First-principles data

Al3Sr2 [Fdd2]
functional: r²SCAN
mean atomic volume: 28.0 Å^3/atom